Calculated properties

When Bi1 In1 O4 [#13] is calculated with HSE06, the calculated width of the largest electronic gap close to E_F is 1.351 eV and the calculated electronic gap between occupied and empty levels is 1.138 eV. We ran HSE06 on Ir1 La1 P1 Rh1 Sn1 [#129] and found that its near-Fermi-level density of states (DOS, window half-width ≈ 0.4 eV) is 0.320 states/eV per atom. We ran AM05 on Mo1 Pt4 W3 [#42] and found that its near-Fermi-level density of states (DOS, window half-width ≈ 0.4 eV) is 0.642 states/eV per atom. When Mn2AlO6 [P-31m] is calculated with MACE-MPA-0 (machine-learned potential) (remark: without LO-TO splitting), the highest-frequency Γ mode without LO–TO splitting is 638 1/cm. We ran LDA on the Au2 Ta3(001) surface [#139] (22.8 Å thick film) and found that its work function is 5.22 eV. We ran LDA on Ag3 Ni5 [#65] and found that its total magnetic moment per atom is 0.22 μ_B/atom. We ran HSE06 on the B2 Ba1 Ir2(101) surface [#139] (11.1 Å thick film) (remark: doubtful: it includes the strain energy of another functional's geometry) and found that its surface energy γ is 1.53 J/m^2. We ran HSE06 on Hg3 Se2 Te1 [#157] and found that its calculated electronic band gap is 0.00 eV. We ran r2SCAN on the triclinic CuWO4(100) surface (9.3 Å thick film) (remark: not the ground state) and found that its average nearest-neighbor distance is 1.792 angstrom, its extent of the slab's atomic coordinates along the surface normal is 9.537 angstrom and its shortest interatomic distance is 1.719 angstrom. When Mn1 Ni4 Y1 [#216] is calculated with PBEsol, the near-Fermi-level density of states (DOS, window half-width ≈ 0.4 eV) is 0.844 states/eV per atom, the degree of spin polarisation around E_F is -33.69 % and the maximum local spin moment is 3.929 μ_B. We ran optB88-vdW on Cd2 Pb4 Se5 Te1 [#164] and found that its heat of formation is -0.56 eV/atom. We ran r2SCAN on a neutral Mo vacancy (site 2 of 2) in Mo2RhPt [Pmm2] (32-atom cell, from the pure elements) and found that its formation enthalpy is 2.68 eV. We ran r2SCAN+D3(BJ) on a sheet of CuAsF5 [C2/c] (1 layer) (remark: not the ground state) and found that its ionization potential (IP) is 8.37 eV. When F6 Mg1 Mn1 Rb2 [#123] is calculated with HSE06 (remark: not the ground state), the total magnetic moment per atom is 0.50 μ_B/atom. We ran MACE-MPA-0 (machine-learned potential) on Be3 Hg1 Te4 [#215] and found that its longitudinal sound velocity v_l (polycrystalline) is 4.201 km/s, its transverse sound velocity v_t of the polycrystalline aggregate is 2.323 km/s and its Debye characteristic temperature from elastic data is 260.1 K. We ran r2SCAN on the Co3 Cu1 Pt4(110) surface [#123] (7.6 Å thick film) and found that its total magnetic moment per atom is 0.96 μ_B/atom. When Cd7 S8 Zn1 [#8] is calculated with HSE06, the calculated electronic band gap is 2.29 eV. When a (110)-cut slab of Ca1 Co1 H6 Li1 (t ≈ 9 Å, outermost H atoms replaced with Cl) is calculated with HSE06, the calculated electronic band gap is 0.00 eV. We ran r2SCAN+SOC on a neutral N vacancy (site 1 of 3) in N6 V1 W5 [#187] (48-atom cell, chemical potentials of the pure elements) (remark: doubtful: it includes the strain energy of another functional's geometry) and found that its formation enthalpy is -0.26 eV. We ran MS-B86bl on Na incorporated on the Al sublattice (site 2 of 3) in Al6 Fe1 [#63] (1-in-24 replacement) (remark: doubtful: it includes the strain energy of another functional's geometry) and found that its substitutional energy is 1.59 eV. We ran r2SCAN+SOC on the La2 Sr1(10-10) surface [#164] (9.8 Å thick film) (remark: doubtful) and found that its near-Fermi-level density of states (DOS, window half-width ≈ 0.2 eV) is 1.438 states/eV per atom. We ran vdW-DF2 on the Hf1 Ir2 Y1(110) surface [#123] (4.5 Å thick film) and found that its work function is 4.06 eV. When SrMgZn [P-6m2] is calculated with MACE-MPA-0 (machine-learned potential), the heat of formation is -0.12 eV/atom. We ran LDA on the (100) surface of Sn2Te5 [C2/m] (11.7 Å film) (remark: doubtful: it includes the strain energy of another functional's geometry) and found that its surface energy γ is 0.18 J/m^2. We ran r2SCAN on Cd1 Mg3 O8 Zn4 [#5] and found that its calculated width of the largest electronic gap close to E_F is 2.003 eV and its calculated electronic gap between occupied and empty levels is 2.003 eV. When Na2 S3 Sb2 Se1 [#6] is calculated with HSE06, the volume per atom is 24.1 Å3/atom. When Fe2 Pd4 S3 Se1 [#8] is calculated with PBEsol, the volume per atom is 14.2 Å3/atom. We ran LDA on an isolated sheet of Si1 Te1 [#36] (1-layer) and found that its electron affinity χ is 4.21 eV. We ran PBEsol on the Ba1 Ge2 Sr1(010) surface [#26] (6.3 Å thick film) and found that its near-Fermi-level density of states (DOS, window half-width ≈ 0.2 eV) is 0.443 states/eV per atom. When Dy1 Se2 Tl1 [#166] is calculated with HISS, the total magnetic moment per atom is 1.24 μ_B/atom. When Pt incorporated on the Pd sublattice in Ga1 Hf4 Pd1 [#124] (1-in-4 replacement) is calculated with MACE-MPA-0 (machine-learned potential), the substitutional energy is -0.99 eV. We ran r2SCAN+SOC on the Ru1 Zn2 Zr3(10-10) surface [#164] (4.0 Å thick film) (remark: doubtful: it includes the strain energy of another functional's geometry) and found that its surface energy γ is 1.87 J/m^2.